Computed values

the gas-phase reaction Si(CH3)3(OCH3) + cyclo[OSiH2OSiH2] → Si(CH3)3(OSiH2OSiH2OCH3) (second reactant: a molecular model of a siloxane ring of two Si; surface modeled: silica) was studied in transition-state theory with Eckart tunneling on PBE0-D3(BJ)//ωB97X-D3(BJ) (remark: not checked against measurements), where its log10 k_HPL at 100 °C (k in cm³/molecule/s) equals -20.1, its log10 k_HPL at 200 °C (k in cm³/molecule/s) equals -19.3, its log10 k_HPL at 300 °C (k in cm³/molecule/s) equals -18.7 and its log10 k_HPL at 400 °C (k in cm³/molecule/s) equals -18.2.
Within transition-state theory with Eckart tunneling on PW6B95-D3(BJ)//ωB97X-D3(BJ), the reaction Rh(CH2CHCH2)(CO)2(g) + SiH3N(CH3)2(g) → Rh(N(CH3)2)(CO)2(g) + SiH3CH2CHCH2(g) (ligand exchange) (remark: not checked against measurements) is found to have a log10 k_HPL at 100 °C (k in cm³/molecule/s) of -34.5, a log10 k_HPL at 200 °C (k in cm³/molecule/s) of -30.7, a log10 k_HPL at 300 °C (k in cm³/molecule/s) of -28.3 and a log10 k_HPL at 400 °C (k in cm³/molecule/s) of -26.5.
the gas-phase reaction Hf(CH3O)(MeCp)2(CH3) + cyclo[OSiH2OSiH2] → Hf(OSiH2OSiH2OCH3)(MeCp)2(CH3) (second reactant: a molecular model of a siloxane ring of two Si; surface modeled: silica) was studied in transition-state theory with Eckart tunneling on r2SCAN-D4//ωB97X-D3(BJ) (remark: not checked against measurements; in ωB97M-V at 300 °C it's limited by collisions, so only an upper bound; overstated, as the saddle lies below the reactants), where its log10 k_HPL at 100 °C (k in cm³/molecule/s) equals -9.6, its log10 k_HPL at 200 °C (k in cm³/molecule/s) equals -9.5, its log10 k_HPL at 300 °C (k in cm³/molecule/s) equals -9.6 and its log10 k_HPL at 400 °C (k in cm³/molecule/s) equals -10.2.
Within transition-state theory with Eckart tunneling on ωB97M-V//ωB97X-D3(BJ), the gas-phase ligand exchange BBr3 + AlCl3 → BBr2Cl + AlBrCl2 (remark: not checked against measurements; overstated, as the saddle lies below the reactants) is found to have a log10 k_HPL at 100 °C (k in cm³/molecule/s) of -11.6, a log10 k_HPL at 200 °C (k in cm³/molecule/s) of -12.3, a log10 k_HPL at 300 °C (k in cm³/molecule/s) of -12.7 and a log10 k_HPL at 400 °C (k in cm³/molecule/s) of -13.0.
Within transition-state theory with Eckart tunneling on r2SCAN-D4//ωB97X-D3(BJ), the gas-phase ligand exchange MoO2Br2 + Al(C2H5)3 → MoO2(C2H5)Br + Al(C2H5)2Br (remark: not checked against measurements; overstated, as the saddle lies below the reactants) is found to have a log10 k_HPL at 100 °C (k in cm³/molecule/s) of -10.2, a log10 k_HPL at 200 °C (k in cm³/molecule/s) of -11.4, a log10 k_HPL at 300 °C (k in cm³/molecule/s) of -12.3 and a log10 k_HPL at 400 °C (k in cm³/molecule/s) of -12.8.
Within transition-state theory with Eckart tunneling on r2SCAN-D4//ωB97X-D3(BJ), the reaction of TaF5 with HCOOH to form Ta(HCOO)F4 and HF in the gas phase (remark: the same calculation in ωB97M-V missed its lab check on rates; overstated, as the saddle lies below the reactants) is found to have a log10 k_HPL at 100 °C (k in cm³/molecule/s) of -13.5, a log10 k_HPL at 200 °C (k in cm³/molecule/s) of -13.7, a log10 k_HPL at 300 °C (k in cm³/molecule/s) of -13.8 and a log10 k_HPL at 400 °C (k in cm³/molecule/s) of -13.9.
the gas-phase abstraction Pt(MeCp)(CH3)3 + H → Pt(MeCp)(CH2)(CH3)2 + H2 was studied in transition-state theory with Eckart tunneling on r2SCAN-D4//ωB97X-D3(BJ) (remark: not checked against measurements), where its log10 k_HPL at 100 °C (k in cm³/molecule/s) equals -11.4, its log10 k_HPL at 200 °C (k in cm³/molecule/s) equals -11.3, its log10 k_HPL at 300 °C (k in cm³/molecule/s) equals -11.2 and its log10 k_HPL at 400 °C (k in cm³/molecule/s) equals -11.1.
Within transition-state theory with Eckart tunneling on r2SCAN-D4//ωB97X-D3(BJ), the gas-phase oxidative addition Pt(acac)2 + H2O → PtH(acac)2(OH) (acac: acetylacetonate) (remark: the same calculation in ωB97M-V missed its lab check on rates; may be far slower at low pressure) is found to have a log10 k_HPL at 100 °C (k in cm³/molecule/s) of -36.6, a log10 k_HPL at 200 °C (k in cm³/molecule/s) of -31.7, a log10 k_HPL at 300 °C (k in cm³/molecule/s) of -28.4 and a log10 k_HPL at 400 °C (k in cm³/molecule/s) of -26.0.
the gas-phase reaction C6H5NH2 + SiCl(OSiH3)3 → HCl + Si(OSiH3)3(NHC6H5) (second reactant: a molecular model of a chloride; surface modeled: silica) was studied in transition-state theory with Eckart tunneling on ωB97M-V//ωB97X-D3(BJ) (remark: not checked against measurements), where its log10 k_HPL at 100 °C (k in cm³/molecule/s) equals -23.6, its log10 k_HPL at 200 °C (k in cm³/molecule/s) equals -22.4, its log10 k_HPL at 300 °C (k in cm³/molecule/s) equals -21.5 and its log10 k_HPL at 400 °C (k in cm³/molecule/s) equals -20.9.
the gas-phase protolysis Pt(CH3)2(cod) + HI → Pt(CH3)(cod)I + CH4 (cod: 1,5-cyclooctadiene) was studied in transition-state theory with Eckart tunneling on PW6B95-D3(BJ)//ωB97X-D3(BJ) (remark: the same calculation in ωB97M-V missed its lab check on rates), where its log10 k_HPL at 100 °C (k in cm³/molecule/s) equals -16.7, its log10 k_HPL at 200 °C (k in cm³/molecule/s) equals -16.2, its log10 k_HPL at 300 °C (k in cm³/molecule/s) equals -15.8 and its log10 k_HPL at 400 °C (k in cm³/molecule/s) equals -15.5.
Within transition-state theory with Eckart tunneling on PW6B95-D3(BJ)//ωB97X-D3(BJ), the ligand-exchange pathway from SiCl(CH3)3 + Si2H6 to SiH(CH3)3 + SiH3SiH2Cl in the gas phase (remark: not checked against measurements) is found to have a log10 k_HPL at 100 °C (k in cm³/molecule/s) of -38.8, a log10 k_HPL at 200 °C (k in cm³/molecule/s) of -33.6, a log10 k_HPL at 300 °C (k in cm³/molecule/s) of -30.2 and a log10 k_HPL at 400 °C (k in cm³/molecule/s) of -27.8.
the reaction of HfI4 with HCl to form HfClI3 and HI in the gas phase was studied in transition-state theory with Eckart tunneling on r2SCAN-D4//ωB97X-D3(BJ) (remark: the same calculation in ωB97M-V missed its lab check on rates), where its log10 k_HPL at 100 °C (k in cm³/molecule/s) equals -14.5, its log10 k_HPL at 200 °C (k in cm³/molecule/s) equals -14.0, its log10 k_HPL at 300 °C (k in cm³/molecule/s) equals -13.7 and its log10 k_HPL at 400 °C (k in cm³/molecule/s) equals -13.4.
Within transition-state theory with Eckart tunneling on CCSD(T)//ωB97X-D3(BJ), the gas-phase silylation GeCl4 + Si2H6 → GeCl3SiH3 + SiH3Cl (remark: not checked against measurements; its basis overbinds saddles with such heavy atoms, so the barrier is probably too low) is found to have a log10 k_HPL at 100 °C (k in cm³/molecule/s) of -47.7, a log10 k_HPL at 200 °C (k in cm³/molecule/s) of -40.6, a log10 k_HPL at 300 °C (k in cm³/molecule/s) of -35.9 and a log10 k_HPL at 400 °C (k in cm³/molecule/s) of -32.6.
the gas-phase oxidative addition Ru(acac)2(CO) + NH3 → RuH(acac)2(NH2)(CO) (acac: acetylacetonate) was studied in transition-state theory with Eckart tunneling on r2SCAN-D4//ωB97X-D3(BJ) (remark: the same calculation in ωB97M-V missed its lab check on rates; may be far slower at low pressure; the pair may be trapped as a complex), where its log10 k_HPL at 100 °C (k in cm³/molecule/s) equals -37.9, its log10 k_HPL at 200 °C (k in cm³/molecule/s) equals -32.7, its log10 k_HPL at 300 °C (k in cm³/molecule/s) equals -29.3 and its log10 k_HPL at 400 °C (k in cm³/molecule/s) equals -26.8.
the ligand-exchange pathway from IrH(CO)4 + Al(CH3)3 to Ir(CH3)(CO)4 + AlH(CH3)2 in the gas phase was studied in transition-state theory with Eckart tunneling on ωB97M-V//ωB97X-D3(BJ) (remark: not checked against measurements), where its log10 k_HPL at 100 °C (k in cm³/molecule/s) equals -40.9, its log10 k_HPL at 200 °C (k in cm³/molecule/s) equals -35.4, its log10 k_HPL at 300 °C (k in cm³/molecule/s) equals -31.8 and its log10 k_HPL at 400 °C (k in cm³/molecule/s) equals -29.2.
the gas-phase reaction HfCl4 + SiH3OH → Hf(OSiH3)Cl3 + HCl (second reactant: a molecular model of a lone silanol, in its smallest model; surface modeled: silica) was studied in transition-state theory with Eckart tunneling on PBE0-D3(BJ)//ωB97X-D3(BJ) (remark: not checked against measurements), where its log10 k_HPL at 100 °C (k in cm³/molecule/s) equals -13.4, its log10 k_HPL at 200 °C (k in cm³/molecule/s) equals -13.5, its log10 k_HPL at 300 °C (k in cm³/molecule/s) equals -13.6 and its log10 k_HPL at 400 °C (k in cm³/molecule/s) equals -13.7.
Within transition-state theory with Eckart tunneling on ωB97M-V//ωB97X-D3(BJ), the gas-phase reaction C6H5NH2 + Si(O)(OSiH3)2 → Si(OH)(OSiH3)2(NHC6H5) (second reactant: a molecular model of a silanone, which is an Si=O; surface modeled: silica) (remark: not checked against measurements; in ωB97M-V at 300 °C it's limited by collisions, so only an upper bound; overstated, as the saddle lies below the reactants) is found to have a log10 k_HPL at 100 °C (k in cm³/molecule/s) of -9.5, a log10 k_HPL at 200 °C (k in cm³/molecule/s) of -9.5, a log10 k_HPL at 300 °C (k in cm³/molecule/s) of -9.5 and a log10 k_HPL at 400 °C (k in cm³/molecule/s) of -9.8.
the gas-phase protolysis Rh(acac)(cod) + HCl → Rh(cod)Cl + Hacac (Hacac: acetylacetone (enol), acac: acetylacetonate, cod: 1,5-cyclooctadiene) was studied in transition-state theory with Eckart tunneling on r2SCAN-D4//ωB97X-D3(BJ) (remark: the same calculation in ωB97M-V missed its lab check on rates), where its log10 k_HPL at 100 °C (k in cm³/molecule/s) equals -15.6, its log10 k_HPL at 200 °C (k in cm³/molecule/s) equals -15.1, its log10 k_HPL at 300 °C (k in cm³/molecule/s) equals -14.8 and its log10 k_HPL at 400 °C (k in cm³/molecule/s) equals -14.5.
the gas-phase abstraction Ru(PhEt)(chd) + H → Ru(cyclo[C(CH2CH2)CHCHCHCHCH])(chd) + H2 (PhEt: ethylbenzene, chd: 1,3-cyclohexadiene) was studied in transition-state theory with Eckart tunneling on ωB97M-V//ωB97X-D3(BJ) (remark: not checked against measurements), where its log10 k_HPL at 100 °C (k in cm³/molecule/s) equals -16.3, its log10 k_HPL at 200 °C (k in cm³/molecule/s) equals -15.2, its log10 k_HPL at 300 °C (k in cm³/molecule/s) equals -14.4 and its log10 k_HPL at 400 °C (k in cm³/molecule/s) equals -13.8.
Within transition-state theory with Eckart tunneling on r2SCAN-D4//ωB97X-D3(BJ), the reaction of BBr3 with CH3OH to form BBr2OCH3 and HBr in the gas phase (remark: the same calculation in ωB97M-V missed its lab check on rates) is found to have a log10 k_HPL at 100 °C (k in cm³/molecule/s) of -14.0, a log10 k_HPL at 200 °C (k in cm³/molecule/s) of -14.0, a log10 k_HPL at 300 °C (k in cm³/molecule/s) of -14.0 and a log10 k_HPL at 400 °C (k in cm³/molecule/s) of -14.0.
the addition MoO2Br2(g) + SiH2Cl2(g) → MoO(SiH2ClO)Br2Cl(g) was studied in transition-state theory with Eckart tunneling on r2SCAN-D4//ωB97X-D3(BJ) (remark: not checked against measurements; may be far slower at low pressure), where its log10 k_HPL at 100 °C (k in cm³/molecule/s) equals -25.0, its log10 k_HPL at 200 °C (k in cm³/molecule/s) equals -23.0, its log10 k_HPL at 300 °C (k in cm³/molecule/s) equals -21.6 and its log10 k_HPL at 400 °C (k in cm³/molecule/s) equals -20.6.
the gas-phase protolysis NbBr5 + N2H4 → Nb(NH2NH)Br4 + HBr was studied in transition-state theory with Eckart tunneling on PW6B95-D3(BJ)//ωB97X-D3(BJ) (remark: the same calculation in ωB97M-V missed its lab check on rates; overstated, as the saddle lies below the reactants), where its log10 k_HPL at 100 °C (k in cm³/molecule/s) equals -11.4, its log10 k_HPL at 200 °C (k in cm³/molecule/s) equals -12.3, its log10 k_HPL at 300 °C (k in cm³/molecule/s) equals -12.9 and its log10 k_HPL at 400 °C (k in cm³/molecule/s) equals -13.3.
Within transition-state theory with Eckart tunneling on r2SCAN-D4//ωB97X-D3(BJ), the addition MoO2F2(g) + CH3OH(g) → MoO(CH3O)(OH)F2(g) (remark: not checked against measurements; may be far slower at low pressure) is found to have a log10 k_HPL at 100 °C (k in cm³/molecule/s) of -17.7, a log10 k_HPL at 200 °C (k in cm³/molecule/s) of -17.1, a log10 k_HPL at 300 °C (k in cm³/molecule/s) of -16.6 and a log10 k_HPL at 400 °C (k in cm³/molecule/s) of -16.3.
Within transition-state theory with Eckart tunneling on PBE0-D3(BJ)//ωB97X-D3(BJ), the gas-phase reaction CoCp2 + SiH(NH2)3 → CoHCp + Si(NH2)3(cyclo[CHCHCHCHCH]) (second reactant: a molecular model of a hydride on nitride; surface modeled: silicon nitride) (remark: not checked against measurements; another of the model's groups binds in the highest saddle, which may lie too low; needs a change of spin, so may be far slower) is found to have a log10 k_inf (quartet channel, T = 100 °C, k_inf in cm3 molecule-1 s-1) of -27.1, a log10 k_inf (quartet channel, T = 200 °C, k_inf in cm3 molecule-1 s-1) of -24.7, a log10 k_inf (quartet channel, T = 300 °C, k_inf in cm3 molecule-1 s-1) of -23.1 and a log10 k_inf (quartet channel, T = 400 °C, k_inf in cm3 molecule-1 s-1) of -21.9.